{"compound": "aqueous cleavage of the Si-C bond of SiF3-CH2Cl (a cluster model of a low-k film, as made or after a plasma) by water", "system": "neat H₂O, associative path, 3 added explicit H₂O", "method": "ωB97M-V/SMD//B3LYP-D4", "remark": "this method missed its lab check", "electronic energy of the first intermediate relative to the separated reactants (adduct) [kJ/mol]": -33.5, "electronic energy of the second transition state relative to the separated reactants (H transfer) [kJ/mol]": -28.7, "electronic energy of the second intermediate relative to the separated reactants (adduct) [kJ/mol]": -39.9, "electronic energy of the third transition state relative to the separated reactants (Si-C breaks and H transfer) [kJ/mol]": 93.0, "electronic energy of the product complex relative to the separated reactants [kJ/mol]": -131.6}
{"compound": "acid hydrolysis of the Ge–O bond in GeF3-OSiH3 (a cluster model of SiGe oxide) with aqueous H3O⁺", "system": "with 3 extra explicit water molecules and 1 M etchant, via an associative route", "method": "ωB97M-V/SMD//B3LYP-D4", "remark": "this method missed its lab check", "electronic energy of the first intermediate relative to the separated reactants (adduct) [kJ/mol]": -67.2, "electronic energy of the second transition state relative to the separated reactants (Ge-O forms) [kJ/mol]": -54.5, "electronic energy of the second intermediate relative to the separated reactants (adduct) [kJ/mol]": -87.9, "electronic energy of the third transition state relative to the separated reactants (H transfer) [kJ/mol]": -58.2, "electronic energy of the third intermediate relative to the separated reactants (adduct) [kJ/mol]": -82.5, "electronic energy of the fourth transition state relative to the separated reactants (H transfer) [kJ/mol]": -77.2}